DFT results

crystal, space group, case, lab value, functional, remark, result
SnAl₄Cu₄Pd, "Cm, No. 8", +0.5% biaxial strain in the (001) plane, -, PBE, "doubtful: the k-mesh, or the interpolation on it, may be too coarse", D(E) averaged from about 0.2 eV below to about 0.2 eV above E_F 0.235 states/eV per atom
GaSc₄YN₆, "Cmmm, No. 65", "+1.6% biaxial strain in the (010) plane, other dimensions held", -, r2SCAN, -, average in-plane stress (σ_xx + σ_yy)/2 (tensile > 0) 6.848 GPa
AlN, "P6₃/mmc, No. 194", at 1.5 GPa, -, rev-vdW-DF2, -, electron band mass 0.27 mₑ
tetragonal rutile VO₂, -, -3.6% uniaxial strain along [001], -, MACE-MPA-0 (machine-learned potential), -, strain energy per atom 7.704 meV/atom; tension-positive uniaxial stress -5.902 GPa
wurtzite ZnS, -, -, band gap 3.89 eV (2H), HSEsol, -, computed min. direct gap 3.151 eV
PbH₄, "Cmcm, No. 63", -, -, r2SCAN+rVV10, -, D(E) averaged from about 0.2 eV below to about 0.2 eV above E_F 0.156 states/eV per atom
ordered GaSe₀.₅S₀.₅, -, two-dimensional (2D) nanosheet, -, PBEsol, -, lowest zone-center optical phonon frequency (negative if imaginary) 60.41 cm^-1
ZrSiO4, C2, -, ZrSiO4 (amorphous): band gap 6.0 eV, r2SCAN, -, computed E_g 5.44 eV
ZrNb5N6, R32, +4.5% biaxial strain in the (10-10) plane, -, PBE, -, computed E_g 0.00 eV
GaIn₄ScN₆, "P3m1, No. 156", -, -, SevenNet-0 (machine-learned potential), -, C44 45.45 GPa; Poisson's ratio (Voigt–Reuss–Hill average) 0.327; longitudinal wave velocity of the polycrystalline aggregate 5.592 km s⁻¹; polycrystalline transverse sound velocity 2.834 km s⁻¹; elastic Debye temperature θ_D 382.6 K
CdMnTi2O6, R3, +2.4% shear strain between [11-20] and [0001], -, PBE, -, mean nearest-neighbour (NN) spacing 1.943 Å; d_min(Ti–first shell) 1.881 Å; d_max from Ti to its first coordination shell 2.135 Å
WV₂TiN₄, "Pmm2, No. 25", -, -, PET-OMat-S (machine-learned potential), -, ΔH_f -1.16 eV/atom
Si₂CSn, "Pmm2, No. 25", at 2.5 GPa, -, PBEsol, -, lattice constant a 3.189 Å; cell parameter along the b axis 3.902 Å; c lattice constant 5.413 Å; density 4.607 g/cm^3; mean nearest-neighbour (NN) spacing 2.083 Å; d_min(Sn–first shell) 2.218 Å
Co₄Fe₉Mn₃, "Pmmm, No. 47", +1.5% uniaxial strain along [001], -, PBEsol, -, total magnetic moment per atom 2.06 μB/atom
low cristobalite (SiO₂), -, "+2.4% uniaxial strain along [100], other dimensions held", -, PBEsol, -, hole conductivity effective mass (directional harmonic mean) 1.708 mₑ; strain energy per atom 1.043 meV/atom; tension-positive uniaxial stress 1.235 GPa
Ag₂MgSiS₄, "I4̄, No. 82", -, -, PBEsol, -, cell volume per atom 21.1 Å3/atom
NiClBr, -, sheet, -, PBE, -, total magnetic moment per atom 0.67 μB/atom
ScInN2, Cm, -1.2% uniaxial strain along [100], -, PBEsol, -, lattice constant a 13.93 Å; cell parameter along the b axis 3.245 Å; c lattice constant 6.462 Å; density 6.577 g/cm^3; mean nearest-neighbour (NN) spacing 2.229 Å; d_min(In–first shell) 2.249 Å
GeSc₂Se₂Te₂, "I4̄m2, No. 119", +0.8% biaxial strain in the (001) plane, -, LDA, -, strain energy per atom 1.701 meV/atom; average in-plane stress (σ_xx + σ_yy)/2 (tensile > 0) 1.340 GPa
Sr3CaNb2O9, P-3m1, -, -, r2SCAN+rVV10, -, hole conductivity effective mass (directional harmonic mean) 1.495 mₑ
RhNiCu, I4mm, "+2% biaxial strain in the (001) plane, other dimensions held", -, rSCAN, -, D(E) averaged from about 0.2 eV below to about 0.2 eV above E_F 0.950 states/eV per atom; mean magnitude of the group velocity on the Fermi surface 3.521 10⁵ m/s; degree of spin polarisation around E_F -58.33 %; largest local magnetic moment (spin contribution) 0.857 μB
CsBrF, "I4/mmm, No. 139", +1.5% biaxial strain in the (001) plane, -, rSCAN, -, electron band mass 1.67 mₑ
Rh₅B₄, "P6₃/mmc, No. 194", "+2.4% biaxial strain in the (10-10) plane, other dimensions held", -, PBEsol, -, mean nearest-neighbour (NN) spacing 2.127 Å; d_min(Rh–first shell) 2.076 Å; d_max from Rh to its first coordination shell 2.334 Å
NiAs-type MoN, P63/mmc, -, -, LDA, -, D(E) averaged from about 0.2 eV below to about 0.2 eV above E_F 0.454 states/eV per atom; mean magnitude of the group velocity on the Fermi surface 7.088 10⁵ m/s